DFT results

## Nb₃MoRu₂ (space group P4/mmm)
HSE12s results
calculated band gap: 0.0 eV

## LaIr2B2C (space group I4/mmm)
r²SCAN+rVV10 results
density of states within about 0.2 eV of the Fermi level: 0.382 states/eV per atom